Calculated properties

[DFT-r2SCAN] ordered GaAs0.75Sb0.25 (P-43m, cubic): density = 5.360 g/cm³, mean distance to the nearest neighbour = 2.493 Å, lattice constant a = 5.787 Å, mean distance from the Sb site to its 4 nearest neighbours = 2.589 Å
[DFT-PBEsol] intermetallic Cr2Pd3Pt3 (Fmmm, orthorhombic), ferromagnetic (100) planes stacked antiferromagnetically: density = 14.66 g/cm³, mean distance to the nearest neighbour = 2.715 Å